MgSiO3 (C2/m, no. 12), (100)-plane biaxial strain: -1.5%
functional: PBE0@PBE
calculated energy gap: 7.68 eV
expt.: unstrained MgSiO3 (enstatite, Pbca): band gap 8.8 eV (300 K, normal-incidence specular reflectance)

TiO2(B) (C2/m)
functional: r2SCAN
calculated min. direct gap: 3.324 eV
expt.: TiO2 (anatase, I41/amd): smallest direct gap 3.5 eV

ordered Sn0.5Si0.5O2 (Cmmm, no. 65), (001)-plane biaxial strain: +1.6%
functional: PBE
energy relative to the unstrained structure: 5.579 meV/atom
mean in-plane normal stress in the tension-positive convention: 5.661 GPa

La2ZnPbO6 (P4/mmm, no. 123)
functional: PBEsol
enthalpy of formation: -2.09 eV per atom

ordered In0.25Al0.25Ga0.5As0.5P0.5 (Pm, no. 6)
functional: HSE06
calculated energy gap: 1.76 eV

AuPdIn (F-43m, no. 216)
functional: PBEsol
enthalpy of formation: -0.12 eV per atom

Cd2Sb2O7 (Fd-3m), -2% biaxial strain in the (001) plane
functional: PBE
remark: doubtful
energy relative to the unstrained structure: 9.690 meV/atom

Yb2SnTiO6 (P4/mmm, no. 123)
functional: PBEsol
crystallographic density Dx: 8.557 g/cm^3
mean distance to the closest neighbouring atom: 2.069 Å
a: 3.899 Å
c-axis lattice parameter: 7.772 Å
mean distance d_avg of the 12 nearest atoms from the Yb site: 2.755 Å

1T-PtSe2 (P-3m1, no. 164)
functional: PBE+D3(BJ)
crystallographic density Dx: 9.879 g/cm^3
mean distance to the closest neighbouring atom: 2.526 Å
a: 3.773 Å
c-axis lattice parameter: 4.813 Å
mean distance d_avg of the 3 nearest atoms from the Se site: 2.526 Å
expt.: density 9.53 g/cm³, a = 3.724, c = 5.062 Å (trigonal, C6)

ordered In0.5Al0.5N (P3m1, no. 156), uniaxial strain ε = -1% along [0001]
functional: GW (G0W0 from PBE)
calculated min. direct gap: 1.855 eV
expt.: In0.5Al0.5N (alloy, wurtzite, P63mc): optical gap 2.56 eV (film, sputtered on sapphire, degenerate n-type 10^20-10^21 cm-3, Burstein-Moss shifted)

FeAs2 (Pnnm, no. 58)
functional: PBE
K0: 141 GPa

Na (Im-3m, no. 229)
functional: PBEsol+D3(BJ)
density of electronic states g(E) within roughly 0.2 eV on either side of the Fermi level: 0.435 states/eV per atom
average vF: 10.84 10⁵ m/s
arithmetic mean of the Voigt and Reuss shear moduli: 3.43 GPa
E_VRH: 9.21 GPa
C11: 10.92 GPa
C12: 9.11 GPa
expt.: shear modulus 2.53 GPa (bcc, 298 K), Young's modulus 6.8 GPa (bcc, 298 K), C11 7.3 GPa (cubic, single crystal, 298 K, adiabatic), C12 6.2 GPa (300 K)

Sr2HfSnO6 (P4/m, no. 83)
functional: PBEsol
Debye temperature from elastic wave velocities: 514.8 K

GeOHCl (Pmm2, no. 25)
functional: LDA
calculated energy gap: 1.51 eV

TiPt3Se4Te4 (P3m1, no. 156)
functional: rVV10
density of electronic states g(E) within roughly 0.4 eV on either side of the Fermi level: 0.353 states/eV per atom

ordered InP0.2As0.4Sb0.4 (Cm, no. 8), (010) in-plane biaxial strain of -3.6%, no out-of-plane cell relaxation
functional: HSE03
calculated min. direct gap: 0.650 eV